DFT results

r²SCAN gives tetragonal HfMoAl₆ [P4/mmm, No. 123] an enthalpy of formation of -0.38 eV/atom. r²SCAN predicts that tetragonal Cu₂BeGeS₄ [I4̄, No. 82] has a r2SCAN-calculated ε_inf of 7.86. r²SCAN predicts that orthorhombic Rb₂FeO₄ [Pnma, No. 62] has a volumetric mass density of 3.78 g cm⁻³, a decomposition energy ΔEd (compound minus competing phases) of -137 meV atom⁻¹ and an E_coh per atom of 4.07 eV/atom. HSE gives Ga27As26N [P1] a total magnetic moment per atom of 0.00 μB per atom. band alignment (HSE06, as a correction to r2SCAN) gives the (111) surface of ZrSnO4 [P2/c] (against: InP) (remark: about 0.4 eV less on a face of like energy) an Ev(InP) − Ev at the HSE06 level of 2.90 eV. r²SCAN gives GdMg2Ir [Cmcm] a volume per atom of 21.6 Å³ per atom. r²SCAN gives layered perovskite NaLaTiO₄ a volume per atom of 13.2 Å³ per atom. GGA-PBEsol gives tetragonal Hf₃Sb [I4̄, No. 82] a volumetric mass density of 12.60 g cm⁻³, a decomposition energy ΔEd (compound minus competing phases) of -40 meV atom⁻¹ and an electronic density of states at the Fermi level N(EF) of 0.63 per eV per atom. In the lab, it shows a density of 12.37 g/cm³ (Fe3P type, X-ray density, X-ray powder diffraction). r²SCAN gives trigonal CaHfTeO₆ [P312, No. 149] a volumetric mass density of 6.00 g cm⁻³, a decomposition energy ΔEd (compound minus competing phases) of 32 meV atom⁻¹ and an E_coh per atom of 5.63 eV/atom. r²SCAN predicts that monoclinic Sc₃CoGa₃ [C2/m, No. 12] has a volumetric mass density of 5.24 g cm⁻³, a decomposition energy ΔEd (compound minus competing phases) of 28 meV atom⁻¹, an E_coh per atom of 4.20 eV/atom and an electronic density of states at the Fermi level N(EF) of 0.50 per eV per atom. r²SCAN predicts that rhombohedral Ca₂PI [R3̄m, No. 166] has a computed minimum direct band gap of 2.26 eV. HSE gives rhombohedral Gd₁₅YCu₁₆O₄₈ [R3, No. 146] an enthalpy of formation of -1.94 eV/atom. an estimate of Ce³⁺'s light (r2SCAN+U ΔSCF and a learned potential's force constants) gives Ca3Si2O7 [Ima2] an estimated Stokes shift of the Ce³⁺ emission of 0.30 eV and an estimated PL linewidth of each Ce(III) doublet component at T = 300 K of 230 meV. r²SCAN gives ilmenite-type CaSnO₃ a volumetric mass density of 5.14 g cm⁻³, a decomposition energy ΔEd (compound minus competing phases) of 12 meV atom⁻¹ and an E_coh per atom of 5.23 eV/atom. In the lab, CaSnO3 (perovskite type, Pnma) shows a density of 5.572 g/cm³ (X-ray cell volume). BEEF-vdW, on RPBE's structures predicts that the orthorhombic Li₅Pd₃ (110) surface [Cmmm, No. 65] has a ΔE_ads of H* (DFT, BEEF-vdW) of -0.49 eV, a ΔE_ads of S* (DFT, BEEF-vdW) of -2.23 eV and an E_ads(H) − E_ads(S) (BEEF-vdW) of 1.74 eV. r²SCAN gives hexagonal SrLaGa₄ [P6/mmm, No. 191] an enthalpy of formation of -0.72 eV/atom.